At the PBEsol ΔSCF on r2SCAN+rVV10 geometries level, a C atom (bonded to 2 H and O, and to 2 Mo of the surface) of intact adsorbed HCHO on adsorbate-free Mo (110) facet (coverage 0.89 per nm²) (remark: not checked against measurements) shows a C 1s CLS (reference: C bonded to 2 H and O in HCHO gas, WF of the adsorbate-free surface added) of -4.47 eV.
According to r2SCAN on HSE06 geometries, Co_Ga in GaAs (charge -1, spin 3/2, about Td symmetry, nucleus: Ga with 4 As at 2.43 to 2.46 Å, 3.98 Å from the atom with the most spin, mean of 12 alike) (remark: the isotropic part lacks core polarization; in a test radical the isotropic part was over 25% off the all-electron value) has a ⁶⁹Ga isotropic hyperfine coupling of 12.3 MHz and an anisotropic part (A∥ − a_iso)/2 of the ⁶⁹Ga hyperfine interaction of 0.89 MHz.